formula & case & theory & remark & result \\
\hline
α-cristobalite SiO2(101) with 4.9 single silanols per nm² & reaction Mg-O-H* + SiH3(NiPr2) → Mg-O-SiH3* + HNiPr2 (next cycle's ligand exchange; following O-H* + MgCp2 → O-Mg(C5H5)* + CpH and then O-Mg(C5H5)* + H2O → O-Mg(OH)* + CpH; the grafted Mg is bonded to two O and one OH of the surface), 1.63 nm² cell & r²SCAN+rVV10 & this method missed its lab check on barriers; a higher saddle may lie on the way; the reference surface relaxed to a lower form; the starting fragment isn't quite the equation's; the surface rearranged as it relaxed & activation energy from the adsorbed state 0.55 eV; energy of the activated complex with the isolated reactants taken as zero -0.55 eV; barrier for the reverse step from an intermediate 0.23 eV \\
bare (110) surface of InAs & etch step PF3(g) → F (on 1 In) + PF2 (on 1 As) (PF3 breaking its P-F bond), 1.57 nm² supercell & r²SCAN+rVV10 & not checked against measurements; the saddle may be that of another motion & activation energy from the adsorbed state 0.68 eV; transition-state energy minus the sum of the isolated reactant energies 0.24 eV; reverse barrier 0.20 eV; largest energy rise from any state to a later one on the reaction profile (overall barrier) 0.68 eV \\